Calculated properties

NbW4RuC6 (P-6m2) | revTPSS | average volume per atom: 10.4 Å³ per atom
ZnIn4P4Se (R3m) | r2SCAN meta-GGA | wavenumber of the lowest-lying optical phonon at the Brillouin zone centre (negative if imaginary): 37.47 cm⁻¹